C dangling bond with three Si neighbors and an added S atom near the polar 4H-SiC/SiO2 interface, 0.9 Å from the SiO2/4H-SiC(000-1) C-face interface (interface 2), on the 4H-SiC side | TASK (remark: one site in one model; shallow levels aren't counted; a lower structure may be missing; its depth differs with its charge) | lowest-formation-energy charge state with the Fermi level at the valence band edge of 4H-SiC: 1 e | lowest-formation-energy charge state at the 4H-SiC conduction band minimum: -1 e